Calculated properties

1. RuRh2Ta (No. 123), on the lattice of TaRh2Ni: GGA-PBEsol room-temperature resistivity 8.5 μΩ-cm